Computed values

Q: What does r²SCAN give for UPt2Si (Pnma)?
A: The ΔE$_f$ is -0.93 eV/atom.

Task: estimate the HSE result for As2 Sr1 Zn2 (P-3m1).
Answer: ΔE$_f$ -0.79 eV/atom

Task: estimate the r²SCAN result for Dy6 In1 O36 Pr17 (P1).
Answer: ΔE$_f$ -3.58 eV/atom

Q: What does r2SCAN+rVV10 give for thallium bismuth ditelluride (TlBiTe$_2$) (R-3m)?
A: The ΔE$_f$ is -0.34 eV/atom.

Q: What does r²SCAN give for Hf3 Mn8 V1 (P3m1)?
A: The ΔE$_f$ is -0.14 eV/atom.

Q: What does r2SCAN+rVV10 give for Sn5Se4 (P21/c)?
A: The ΔE$_f$ is -0.33 eV/atom.

Q: What does r2SCAN+rVV10 give for Tb2SnSe4 (P2/m)?
A: The ΔE$_f$ is -1.65 eV/atom.

Q: What does r²SCAN give for ErRuAsO (P4/nmm)?
A: The ΔE$_f$ is -2.09 eV/atom.

Q: What does r2SCANh give for B16 Co1 P16 Si31 (C2)?
A: The ΔE$_f$ is -0.18 eV/atom.

Q: What does r²SCAN give for Hf15WO32 (Cm)?
A: The ΔE$_f$ is -3.55 eV/atom.

Q: What does r2SCAN+rVV10 give for O6 Si2 Ti1 (C2/c)?
A: The ΔE$_f$ is -3.14 eV/atom.

Q: What does r2SCAN+rVV10 give for In1 Sb1 Sn3 (P2$_1$/m)?
A: The ΔE$_f$ is 0.10 eV/atom.

Q: What does r²SCAN give for MoFe$_2$ Laves phase?
A: The ΔE$_f$ is 0.14 eV/atom.

Task: estimate the r²SCAN result for Sc3 Si1 (Pm-3m).
Answer: ΔE$_f$ -0.39 eV/atom

Task: estimate the r2SCAN+rVV10 result for K3NbTe4 (Pnma).
Answer: ΔE$_f$ -0.96 eV/atom

Q: What does r²SCAN give for Al4 Fe3 Mn1 (I4/mmm)?
A: The ΔE$_f$ is -0.21 eV/atom.